Simulation summary

r2SCAN+rVV10 gives the reaction Ga(CH3)3(g) → Ga(CH3)2* + CH3* (dissociative adsorption; Ga(CH3)2 goes to the N atom and CH3 to the Ga atom) at two bonded surface atoms (bare Ga and bare N) on GaN (101̄0) (clean surface, in-plane strain +1.5%) (lateral cell area of 1.35 nm²) (remark: this method missed its lab check on barriers; no saddle was found; the barrier from the intact adsorbed state is unknown) an activation barrier from the start of the path of 0.00 eV.

DFT-r2SCAN gives an O atom (bonded to 1 In, 1 Ga and 1 Zn; 2.88 Å from the defect) at interstitial H (charge -1; as H on metal; nearest metals In at 1.8 Å, In at 2.2 Å, Zn at 2.8 Å, In at 3.2 Å and Ga at 3.4 Å) in amorphous 3:2:1 indium-gallium-zinc oxide (remark: such values missed their lab check; a learned potential made the glass; usually not the lowest form at this charge) a ¹⁷O C_Q of 3.70 MHz and an electric field gradient asymmetry parameter of 0.41.

r2SCAN ΔSCF on r2SCAN+rVV10 geometries predicts that a C atom (in C4H10AlO; bonded to 3 H and Al) of the adsorbed product of the step AlMe2(OiPr) → AlMe(OiPr)* + Me* on bare Cu(111) surface (surface concentration Γ = 1.14 nm⁻²) (remark: its lab check passed, but had no case like this; the product may have lower forms; the hole is probably overscreened in this small cell) has an E_B(C 1s) (E_F = 0, calibrated to one experimental line) of 283.65 eV.

rev-vdW-DF2 gives atomic F adsorbate on Si-terminated Mo₃Si(110) with a preadsorbed F density of 8.9 per nm² (lateral cell area: 1.35 nm²) (remark: the surface itself rearranges) a minimum bond length from adsorbed-species fluorine to surface molybdenum of 1.89 angstrom.

r2SCAN ΔSCF on r2SCAN+rVV10 geometries gives a surface O atom (bonded to 2 Hf, and to Mg of the adsorbate; 0.7 Å below the adsorbate-free surface's top heavy atom; one of 2 alike) beside the adsorbed product of the step O-H* + MgCp2 → O-Mg(C5H5)* + CpH on hydroxylated (001) surface of monoclinic HfO₂ with 7.6 bridging OH groups per nm² (surface concentration Γ = 0.95 nm⁻²) (remark: its lab check passed, but had no case like this; the product may have lower forms) an O 1s binding energy (referenced to the vacuum level of the adsorbate-free surface, calibrated to one measured line) of 534.80 eV, a binding energy offset of the oxygen 1s photoemission peak from the substrate's own peak of -0.50 eV, an O 1s XPS shift due to initial-state effects, measured from the substrate's own peak of -0.68 eV and a relaxation contribution to the O 1s chemical shift with respect to the substrate peak of 0.18 eV.

optB88-vdW//rev-vdW-DF2 predicts that the reaction CoH(PF3)4* + H* → Co(PF3)4* + H2* on Co/Si-terminated CoSi2(110) (remark: the same calculation in rev-vdW-DF2 missed its lab check) has an activation energy relative to the separately adsorbed reactants of 0.65 eV.

PBEsol on rescaled r2SCAN geometries predicts that a free-standing (111) slab, 1.18 nm thick, of molybdenum (Mo) (space group Im3̄m) (13 atomic layers thick, top surface covered by an ordered chlorine overlayer at 5.8 atoms nm⁻²) (remark: not checked against measurements) has an E_ads per Cl atom (vs. ½ Cl₂, negative = exothermic, ZPE excluded) of -2.98 eV.

G0W0@ωB97X-D3(BJ)//ωB97X-D3(BJ) predicts that gaseous PtBr2(CO) (name: dibromo(carbonyl)platinum) (remark: not checked against measurements) has an ionization energy of occupied level 1, counted from the highest, degenerate levels grouped of 9.5 eV, an ionization energy of occupied level 2, counted from the highest, degenerate levels grouped of 9.9 eV, an ionization energy of occupied level 3, counted from the highest, degenerate levels grouped of 10.9 eV, an ionization energy of occupied level 4, counted from the highest, degenerate levels grouped of 11.0 eV, an ionization energy of occupied level 5, counted from the highest, degenerate levels grouped of 11.2 eV and an ionization energy of occupied level 6, counted from the highest, degenerate levels grouped of 11.3 eV.

DFT-r2SCAN predicts that an N vacancy near the interface of SiO2 on Si3N4 (model 2) (0.0 Å into the amorphous Si3N4 from interface 1) (remark: one site in one model; the glass itself may hold the carrier; its rebonding leaves an atom further out short of a bond; the same calculation in HSE06 missed its lab check) has a (+1/0) charge transition level above the VBM of amorphous Si₃N₄ of 0.77 eV.

DFT-r2SCAN gives an O atom (bonded to 1 In, 2 Ga and 1 Zn; 3.72 Å from the defect) at interstitial H (charge -1; as a hydroxyl; nearest metals Zn at 2.5 Å, Ga at 2.5 Å, Zn at 2.5 Å, Ga at 2.7 Å and Zn at 3.0 Å) in amorphous In-Ga-Zn oxide (In:Ga:Zn = 1:3:6) (remark: such values missed their lab check; a learned potential made the glass; metals trap two of the electrons, and in HSE06 such forms are almost never as stable as charge +1; includes a lasting rearrangement of the glass; the sign means little, as η is near 1) a ¹⁷O C_Q of 3.56 MHz and an electric field gradient asymmetry parameter of 0.94.

DFT-HSE06 predicts that F on O's site next to N on O's site in HfSiO4 (space group I41/amd) (charge +1, spin 1/2, about Cs symmetry, nucleus: F with 1 Si at 1.66 Å and 2 Hf at 2.31 to 2.61 Å, part of the defect, 2.58 Å from the atom with the most spin) has a local spin population from Voronoi analysis of -0.001 electrons.

rev-vdW-DF2//r2SCAN+rVV10 gives the etch step F(g) → F (on its neighbour Si), with the surface's Si-Si parted (the first reaction of F• near the Si-Si dimer bond of (*O)(*Si)(*SiF)SiF; O inserted in one of its back bonds) on Si(100)-(2×1):F with one F on each dimer atom (A = 1.18 nm² per surface cell) (remark: not checked against measurements; its electronic state is in doubt) a ΔE from the separated reactants to the product of -3.87 eV.